Computed values

HSE06 predicts that a pair made of nitrogen incorporated on the oxygen sublattice and zirconium incorporated on the hafnium sublattice (NO–ZrHf) in hafnium oxide in Pca2₁, no. 29 (charge 0, spin 1/2, on the O site with 3 Hf at a mean 2.10 Å, about C1 symmetry, nucleus: O with 1 Zr at 2.04 Å and 2 Hf at 2.13 to 2.16 Å, 2.68 Å from the atom with the most spin) (remark: the electron may be partly the host's own) has an isotropic ¹⁷O hyperfine coupling a of -13.5 MHz, an axial ¹⁷O hyperfine coupling b (A∥ = a + 2b) of -7.04 MHz, a quadrupole coupling eQVzz/h of ¹⁷O of 1.74 MHz, a field-gradient asymmetry η of 0.48, a net spin on the atom (in its Voronoi cell) of 0.041 electrons and a net s spin on the atom (in its PAW sphere) of 0.002 electrons.